First-principles data

According to PBEsol ΔSCF on r²SCAN+rVV10 geometries, a C atom (bonded to 3 H and N; one of 8 alike) of intact adsorbed Zr(NMe2)4 on clean β-Si3N4(0001) surface (adsorbed at an areal density of 0.67/nm²) (remark: its lab check passed, but had no case like this; the surface is metastable, as it has a lower form; partly dissociated, with a bond stretched by over 18%) has a C 1s binding energy (referenced to the vacuum level of the adsorbate-free surface, calibrated to one measured line) of 291.27 eV.
At the PBEsol ΔSCF on r²SCAN+rVV10 geometries level, a C atom (bonded to H, C and 2 Co) of intact adsorbed dicobalt hexacarbonyl tert-butylacetylene on pristine monoclinic HfO2(-111) (adsorbed at an areal density of 0.76/nm²) (remark: its lab check passed, but had no case like this; at best metastable, as a reacted form is lower) shows a C 1s binding energy (referenced to the vacuum level of the adsorbate-free surface, calibrated to one measured line) of 289.03 eV.
According to r²SCAN ΔSCF on r²SCAN+rVV10 geometries, a C atom (in C4H12NO3Si; bonded to H, N, O and C) of the adsorbed product of the step O-SiH2(NEt2)* + O3 → O-SiH2(NEtCHMe-OOOH)* (earlier: SiH2(NEt2)2 binds at O-H and loses NEt2 as HNEt2) on low-cristobalite SiO2 (101) facet terminated by single silanols at 4.9/nm² (adsorbed at an areal density of 0.61/nm²) (remark: its lab check passed, but had no case like this; the product may have lower forms) has a C 1s binding energy (referenced to the vacuum level of the adsorbate-free surface, calibrated to one measured line) of 293.06 eV.
According to HSE06 ΔSCF on r²SCAN+rVV10 geometries, a C atom (in C2H5Zn; bonded to 3 H and C) of the adsorbed product of the step O-H* + ZnEt2 → O-ZnEt* + C2H6 on ZrO2(-111) (monoclinic, hydroxylated, 2.3 terminal OH + 2.3 bridging OH + 2.3 H2O per nm²) (adsorbed at an areal density of 0.75/nm²) (remark: its lab check passed, but had no case like this; the product may have lower forms) has a C 1s binding energy (referenced to the vacuum level of the adsorbate-free surface, calibrated to one measured line) of 289.45 eV.
According to r²SCAN ΔSCF on r²SCAN+rVV10 geometries, a C atom (in C5H5; bonded to 2 C, and to Si of the surface) of reacted MgCp2 (turned into C10H10ClMg (with Cl from the slab, on Cl and Si)) on Cl-terminated Si0.5Ge0.5(100)-(2×1) (one Cl per dimer atom) (adsorbed at an areal density of 0.82/nm²) (remark: its lab check passed, but had no case like this; one random arrangement of the alloy; other products may be lower; less sure, as electrons probably drifted into a level that the hole pulls down) has a C 1s binding energy (referenced to the vacuum level of the adsorbate-free surface, calibrated to one measured line) of 289.25 eV.
At the PBEsol ΔSCF on r²SCAN+rVV10 geometries level, a C atom (bonded to O and Co; C-O 1.14 Å, C-Co 1.78 Å; one of 3 alike) of intact adsorbed dicobalt hexacarbonyl tert-butylacetylene on bare α-Al2O3 (0001) substrate (adsorbed at an areal density of 0.73/nm²) (remark: its lab check passed, but had no case like this; a bond of the surface opens; less sure, as electrons probably drifted into a level that the hole pulls down) shows a C 1s binding energy (referenced to the vacuum level of the adsorbate-free surface, calibrated to one measured line) of 293.12 eV.